r2SCAN meta-GGA predicts that SrPd4Si4 [I4/m] has a bulk elastic modulus of 118 GPa. r2SCAN meta-GGA gives Co4Ga3Sn [R-3m] a bulk elastic modulus of 165 GPa. r2SCAN meta-GGA predicts that Li4Zr3S8 [P4_132] has a bulk elastic modulus of 45 GPa. r²SCAN+D4 predicts that Ga2(SO4)(TeO3)(OH)2 [P2_1/m] has a bulk elastic modulus of 59 GPa. r2SCAN meta-GGA predicts that Ba2SrV2O8 [R3m] has a bulk elastic modulus of 82 GPa. r2SCAN meta-GGA predicts that Cu2Au5Al [Pbam] has a bulk elastic modulus of 152 GPa. r2SCAN meta-GGA gives VMo [Cmmm] a bulk elastic modulus of 234 GPa. r²SCAN+U+rVV10 gives CoTi2O5 [Cmcm] a bulk elastic modulus of 191 GPa. r2SCAN meta-GGA predicts that Cu2CdO4 [I41/a] has a bulk elastic modulus of 149 GPa. r2SCAN meta-GGA predicts that Ti3C2 [P-3m1] has a bulk elastic modulus of 165 GPa. r2SCAN meta-GGA gives Pd5Cd3 [Cmmm] a bulk elastic modulus of 138 GPa. r2SCAN meta-GGA predicts that Y4BeBr5 [C2/m] has a bulk elastic modulus of 28 GPa. r²SCAN+rVV10 gives Li2ZrTeO6 [R3] a bulk elastic modulus of 137 GPa. r2SCAN meta-GGA gives Ir2ZnSi [P4/mmm] a bulk elastic modulus of 238 GPa. r2SCAN meta-GGA gives LiAuGa [P6_3/mmc] a bulk elastic modulus of 77 GPa. r2SCAN meta-GGA predicts that SrAuAs [P6_3/mmc] has a bulk elastic modulus of 63 GPa. r2SCAN meta-GGA gives Sc2Sb [P4/nmm] a bulk elastic modulus of 77 GPa. r²SCAN+rVV10 predicts that Cu2MgZrSe4 [I-42m] has a bulk elastic modulus of 64 GPa. r2SCAN meta-GGA predicts that TlCu2O2 [Pbcm] has a bulk elastic modulus of 41 GPa. r2SCAN meta-GGA predicts that Hf2Pd3Cu [P4mm] has a bulk elastic modulus of 168 GPa. r²SCAN+rVV10 predicts that Hf2Ti3Ge4 [P2_1/c] has a bulk elastic modulus of 149 GPa. r2SCAN meta-GGA predicts that Pd12Cu6Sn [R-3] has a bulk elastic modulus of 173 GPa. r2SCAN meta-GGA gives MgZnSnO4 [Imma] a bulk elastic modulus of 155 GPa. r²SCAN+rVV10 gives ordered Mg0.25Hg0.25Cd0.5S [Pmn2_1] a bulk elastic modulus of 62 GPa. r²SCAN+rVV10 gives K4SnCl6 [R-3c] a bulk elastic modulus of 19 GPa. r²SCAN+rVV10 gives Ga2V4O9 [P-3c1] a bulk elastic modulus of 232 GPa. r2SCAN meta-GGA predicts that Rb6SeI4 [R-3c] has a bulk elastic modulus of 8 GPa. r2SCAN meta-GGA gives Ta2Nb3O12 [Pbcn] a bulk elastic modulus of 70 GPa. r2SCAN meta-GGA predicts that RhTaO4 [I41md] has a bulk elastic modulus of 249 GPa. r2SCAN meta-GGA predicts that TiTa3Co2 [Fmm2] has a bulk elastic modulus of 215 GPa. DFT (PBEsol) predicts that Co3Al3Si4 [Im-3m] has a bulk elastic modulus of 160 GPa. r²SCAN+rVV10 predicts that AsTe [Fm-3m] has a bulk elastic modulus of 71 GPa.